Simulation summary

According to HSE06 ΔSCF on r2SCAN geometries, Ga_i in monoclinic IGZO (space group P2/m, #10) (Ga and Zn ordered in rows, charge +1, on the In site with 6 O at 2.15 to 2.21 Å, atom: O with 2 Ga at 2.01 Å, 1 In at 2.10 Å and 2 Zn at 2.20 to 2.45 Å, 2.1 Å from the defect) (remark: such values missed their lab check; metastable, as the same atoms form a lower defect) has an O 1s BE shift referenced to the same crystallographic site in the pristine host of 0.76 eV and a ΔE_B(O 1s) relative to the perfect-crystal O site average of 1.04 eV.